- TiFe$_3$PtNi (space group Amm2, orthorhombic): LAK (remark: doubtful) total magnetic moment per atom 1.2 Bohr magnetons per atom
- Fe5SbAs3 (space group Imm2): PBEsol total magnetic moment per atom 0.8 Bohr magnetons per atom
- CoFe$_5$ (space group Amm2, orthorhombic), uniaxial strain ε = +1.6% along [100]: PBEsol (remark: doubtful) total magnetic moment per atom 0.1 Bohr magnetons per atom
- TiMn$_2$Se$_6$ (space group P$\bar{3}$m1, trigonal): rev-vdW-DF2 total magnetic moment per atom 0.6 Bohr magnetons per atom
- U2Pd2Sn (space group P4/mbm): PBEsol total magnetic moment per atom 0.9 Bohr magnetons per atom
- AgCoCl$_3$ (space group Cmc2$_1$, orthorhombic): TASK total magnetic moment per atom 0.6 Bohr magnetons per atom
- Cs$_2$MnF$_2$Br$_4$ (space group I4/mmm, tetragonal): PBEsol total magnetic moment per atom 0.3 Bohr magnetons per atom
- Co7Si (space group Fm-3m): r²SCAN total magnetic moment per atom 1.4 Bohr magnetons per atom
- B2 TiAu (space group Pm$\bar{3}$m, cubic), at 5 gigapascals: AM05 total magnetic moment per atom 0.0 Bohr magnetons per atom
- Ti$_4$MoSe$_8$ (space group C2/m, monoclinic): PBEsol total magnetic moment per atom 0.1 Bohr magnetons per atom
- tetragonal UPd2Si2 (uranium palladium silicide) (space group I4/mmm): LDA+SOC total magnetic moment per atom 0.0 Bohr magnetons per atom
- Ba$_2$OsCoO$_6$ (space group Fm$\bar{3}$m, cubic): PBEsol (remark: not the ground state) total magnetic moment per atom 0.4 Bohr magnetons per atom
- Zr4CoSe8 (space group C2/m): r²SCAN total magnetic moment per atom 0.1 Bohr magnetons per atom
- CoTiVO$_4$ (space group Cm, monoclinic): EV93 total magnetic moment per atom 0.0 Bohr magnetons per atom
- TiNbCo$_5$Ni (space group Pmm2, orthorhombic): PBEsol total magnetic moment per atom 0.4 Bohr magnetons per atom
- PdCo$_6$Sn$_4$ (space group P3m1, trigonal): GAM total magnetic moment per atom 0.7 Bohr magnetons per atom